Calculated properties

* pristine Co(0001), surface Co atom (bonded to 9 Co, and to 2 C and Ru of the adsorbate; level with the adsorbate-free surface's top heavy atom) beside the adsorbed product of the step Ru(dmbd)(CO)3 → Ru(dmbd)(CO)2* + CO* (dmbd = 2,3-dimethylbutadiene), adsorbate coverage of 1.19 per nm²: r2SCAN ΔSCF on r2SCAN+rVV10 geometries (remark: its lab check passed, but had no case like this; its calibration, in a metal, may not carry over; the product may have lower forms; about the mean of a spin-split line) Co 2p3/2 BE (vs. EF, one-point calibration to experiment) 778.33 eV
* bare CoSi2(111), ending in a Si-Co-Si trilayer, surface Co atom (bonded to 7 Si, and to Cl of the adsorbate; 0.5 Å below the adsorbate-free surface's top heavy atom) beside reacted BCl3 (split into BCl2 (on Co and Si) and Cl (on Co and Si)), coverage 0.91 per nm²: r2SCAN ΔSCF on r2SCAN+rVV10 geometries (remark: its lab check passed, but had no case like this; its calibration, in a metal, may not carry over; other products may be lower) Co 2p3/2 BE (vs. EF, one-point calibration to experiment) 778.23 eV